We ran GGA-PBEsol on Pb2Na2K2PN3 in Fmm2 (remark: doubtful: it includes the strain energy of another functional's geometry) and found that its alloy formation enthalpy from the P-4m2 parent compounds KNaPbN2 and KNaPbP2 is 25.05 meV/atom.